First-principles data

α-cristobalite SiO<sub>2</sub>(101) surface with 4.9 single silanol groups per nm², band of the antisymmetric N-C stretch of CH3 bonded to N (the higher in wavenumber of 2 such; 2 modes per cell) at the reacting site after the step O-H* + HfCp(NMe2)3 → O-Hf(NMe2)3* + CpH, 1.6 nm² cell | r2SCAN+rVV10 (remark: such values missed their lab check in r2SCAN+rVV10; the product may have lower forms) | ω<sub>harm</sub> (lowest mode of the band): 1167 cm⁻¹ | harmonic wave number of the uppermost mode in the band: 1174 cm⁻¹